diamond cubic Si (Fd-3m), In on Si's site next to Pt on Si's site, charge 0, spin 1/2, about Cs symmetry, nucleus: Si with 1 Pt at 2.34 Å and 3 Si at 2.34 to 2.35 Å, with the most spin by DD-PBE0 on HSE06 geometries (remark: the isotropic part lacks core polarization) => Si-29 contact hyperfine constant -54.5 MHz, silicon-29 dipolar hyperfine coupling constant (A∥ − A_iso)/2 -23.3 MHz
zinc-blende SiGe (F-43m), Fe on Si's site, an ordered alloy, charge -2, spin 2, about Td symmetry, nucleus: Si with 4 Ge at 2.38 to 2.40 Å, 3.94 Å from the atom with the most spin, mean of 12 alike by hybrid DFT (HSE06) (remark: rough, as it's sensitive to the k-mesh; the isotropic part lacks core polarization) => Si-29 contact hyperfine constant -5.24 MHz, silicon-29 dipolar hyperfine coupling constant (A∥ − A_iso)/2 -0.91 MHz
4H-SiC (P63mc), Ag on Si's site, 4H polytype, charge +1, spin 1, on the hexagonal site of Si, about C1 symmetry, nucleus: Si with 4 C at 1.86 to 1.89 Å, 1.86 Å from the atom with the most spin by hybrid DFT (HSE06) (remark: the isotropic part lacks core polarization) => Si-29 contact hyperfine constant 11.5 MHz, silicon-29 dipolar hyperfine coupling constant (A∥ − A_iso)/2 0.14 MHz
β-Si3N4 (P63/m), Tc on Si's site, charge +1, spin 1, about Cs symmetry, nucleus: Si with 4 N at 1.72 to 1.76 Å, 3.23 Å from the atom with the most spin, mean of 2 alike by r²SCAN on HSE06 geometries (remark: the isotropic part lacks core polarization) => Si-29 contact hyperfine constant -11.2 MHz, silicon-29 dipolar hyperfine coupling constant (A∥ − A_iso)/2 -1.21 MHz
alpha-quartz silica (No. 154), defect pair of a sulfur-for-oxygen substitution and a zirconium-for-silicon substitution, charge +1, spin 1/2, about C1 symmetry, nucleus: Si with 3 O at 1.60 Å and 1 S at 2.13 Å, 2.13 Å from the atom with the most spin by PBEsol on HSE06 geometries (remark: the isotropic part lacks core polarization) => Si-29 contact hyperfine constant 24.6 MHz, silicon-29 dipolar hyperfine coupling constant (A∥ − A_iso)/2 0.45 MHz
Si2N2O (Cmc21), F on O's site next to F on O's site, charge -1, spin 1/2, about Cs symmetry, nucleus: Si with 3 N at 1.74 to 1.77 Å, 2.94 Å from the atom with the most spin, mean of 2 alike by PBEsol on HSE06 geometries (remark: this charge is never the stable one; the isotropic part lacks core polarization) => Si-29 contact hyperfine constant -12.5 MHz, silicon-29 dipolar hyperfine coupling constant (A∥ − A_iso)/2 -1.01 MHz